| Crystal | Symmetry | Case | Functional | Result | observed |
|---|---|---|---|---|---|
| Li2CdGeO4 | C2221 | neutral Cd vacancy defect (Vac_{Cd}), 32-atom supercell | SCAN | total magnetic moment per cell 2 μB; max. atomic spin moment ms 0.498 μB | - |
| FeSeS | Pmn21 | - | PBEsol | wavenumber of the lowest-lying optical phonon at the Brillouin zone centre (negative if imaginary) 164.2 cm-1 | - |
| ZrO2 | - | thin film exposing the (010) face, roughly 8 angstroms thick | HSE06@PBE | calculated minimum vertical band gap 3.555 eV | - |
| rock-salt SnSe | Fm-3m | - | PBE | lattice parameter along the a axis 6.057 Å; theoretical density 5.907 g/cm^3; average distance from each atom to its closest neighbor 3.029 Å; minimum interatomic distance 3.029 Å | a = 6.023 Å (NaCl type); SnSe (Pnma): density 6.179 g/cm³ (273 K) |